Calculated properties

Q: What does r2SCAN give for YAG garnet?
A: The lowest optical phonon frequency at Γ (imaginary shown as negative) is 120.1 cm^-1.

Q: What does SevenNet-0 (machine-learned potential) give for trigonal KLi₂IrH₆ in P3̄m1?
A: The lowest optical phonon frequency at Γ (imaginary shown as negative) is -151.3 cm^-1.

Q: What does EAM (force field) give for MoWCoAl6 in P2?
A: The lowest optical phonon frequency at Γ (imaginary shown as negative) is -46.02 cm^-1.

Task: estimate the PBEsol result for orthorhombic YInMn₂O₇ in Imma.
Answer: lowest optical phonon frequency at Γ (imaginary shown as negative) 38.25 cm^-1

Q: What does optPBE-vdW give for rhombohedral lithium indium oxide in R3̄m?
A: The lowest optical phonon frequency at Γ (imaginary shown as negative) is -112.8 cm^-1.

Task: estimate the rVV10 result for rhombohedral ScBi₂S₄ in R3̄m.
Answer: lowest optical phonon frequency at Γ (imaginary shown as negative) 22.02 cm^-1

Q: What does PBEsol give for orthorhombic La₄RuAg₃ in Pmm2?
A: The lowest optical phonon frequency at Γ (imaginary shown as negative) is 27.88 cm^-1.

Q: What does PET-MAD-S 1.6 (machine-learned potential) give for HfNb6C2N5 in Imm2?
A: The lowest optical phonon frequency at Γ (imaginary shown as negative) is -237.1 cm^-1.